Simulation summary

* lead(II) titanate (Amm2, orthorhombic), (001) biaxial strain, ε = +1%: PBE strain energy 2.301 meV atom⁻¹, average in-plane normal stress (+ tensile, − compressive) 2.793 GPa